{"compound": "Zr", "space_group": "P63/mmc", "system": "Li migration by the vacancy mechanism, on Zr's site, paired with a vacancy of Zr", "method": "r2SCAN", "magnetic moment of Li in the lowest-energy state [Bohr magnetons]": 0, "relaxation volume in the lowest-energy state [Å³]": -14.7, "shortest Li–Zr interatomic distance in the most stable configuration [Å]": 3.15}